First-principles data

1. In5Ga2AlN8 (P3m1), O atom occupying a N lattice site (site 2 of 8), 1 in 24: r2SCAN substitutional energy -2.20 eV
2. 1T-titanium disulphide (P-3m1), Ca atom occupying a Ti lattice site, 1 in 9: r2SCAN+rVV10 substitutional energy 2.23 eV
3. Ru5Pt4 (I4/mmm), Au substituting for Pt, 1 in 12: r2SCAN substitutional energy 1.03 eV
4. 1T-niobium(IV) telluride (P-3m1), Zr atom occupying a Nb lattice site, 1 in 9: PET-OMat-S (machine-learned potential) (remark: doubtful: it includes the strain energy of another functional's geometry) substitutional energy -1.20 eV